## YScGaN₃ [No. 44], at a pressure of 5 GPa
DFT (PBEsol) results
lattice parameter a: 3.172 Å
lattice parameter b: 4.619 Å
unit-cell edge length c: 9.416 Å
mass density: 5.912 g/cm³
⟨dNN⟩: 2.178 Å
shortest Sc nearest-neighbour distance: 2.165 Å

## TaNbO₅ [No. 31], [010] axis strained uniaxially by +0.5%
DFT-LDA results
lattice parameter a: 3.809 Å
lattice parameter b: 3.887 Å
unit-cell edge length c: 12.88 Å
mass density: 6.160 g/cm³
⟨dNN⟩: 1.882 Å
shortest Nb nearest-neighbour distance: 1.807 Å